Calculated properties

formula & symmetry & case & method & result \\
\hline
TiTaWAl & F$\bar{4}$3m & (110) facet, film 4.5 angstroms in thickness & r²SCAN & average nearest-neighbor distance ⟨d$_{NN}$⟩ 2.658 Å; film thickness (nucleus to nucleus) 2.542 Å; minimum interatomic distance 2.633 Å \\
Ti$_{5}$GeSb$_{2}$ & I4/mcm & (101) facet, film 11.5 angstroms in thickness & r²SCAN & average nearest-neighbor distance ⟨d$_{NN}$⟩ 2.668 Å; film thickness (nucleus to nucleus) 10.20 Å; minimum interatomic distance 2.565 Å \\
Ru$_{2}$RhAl$_{3}$ & P4/mmm & (110) facet, film 6.3 angstroms in thickness & r²SCAN & average nearest-neighbor distance ⟨d$_{NN}$⟩ 2.548 Å; film thickness (nucleus to nucleus) 4.194 Å; minimum interatomic distance 2.534 Å \\
Mg$_{3}$Si$_{2}$ & - & (100) thin film, thickness ≈ 8 Å, Li substituted for the outermost Mg & PBEsol & average nearest-neighbor distance ⟨d$_{NN}$⟩ 2.574 Å; distance between the outermost atomic planes 6.513 Å; distance from a substituted site to the nearest host atom in the film 2.615 Å \\
TiRh$_{8}$ & - & (110) thin film, thickness ≈ 11 Å, indexed as {100} in the underlying cubic cell, Ru substituted for the outermost Rh & PBEsol & average nearest-neighbor distance ⟨d$_{NN}$⟩ 2.613 Å; distance between the outermost atomic planes 9.371 Å; distance from a substituted site to the nearest host atom in the film 2.588 Å \\
Mg2AgInSe4 & Cm & (010) surface, 10.6 Å film & HSE06 & average nearest-neighbor distance ⟨d$_{NN}$⟩ 2.538 Å; film thickness (nucleus to nucleus) 9.230 Å; minimum interatomic distance 2.449 Å \\
Zr$_{3}$MoAl$_{2}$N$_{2}$ & P3m1 & (11$\bar{2}$0) facet, film 6.4 angstroms in thickness & r²SCAN & average nearest-neighbor distance ⟨d$_{NN}$⟩ 2.242 Å; film thickness (nucleus to nucleus) 4.930 Å; minimum interatomic distance 1.984 Å \\
filled β-Mn-type Mo$_{3}$Pt$_{2}$N & - & (001) facet, film 8.5 angstroms in thickness & r²SCAN & average nearest-neighbor distance ⟨d$_{NN}$⟩ 2.230 Å; film thickness (nucleus to nucleus) 7.654 Å; minimum interatomic distance 1.932 Å \\